DFT results

Calculations on the band of the antisymmetric C-H stretch of CH2 bonded to C and N (2 modes per cell) at the reacting site before the step O-H* + O-SiH2(NEt2)* → (O)2SiH2* + HNEt2 (earlier: SiH2(NEt2)2 binds at O-H and loses NEt2 as HNEt2) on amorphous InGaZnO4 with 6.9 OH per nm² (1.2 nm² cell) with GGA-PBEsol (remark: one small patch, and a learned potential made the glass) yield a bond length averaged over the stretching bonds of 1.107 Å.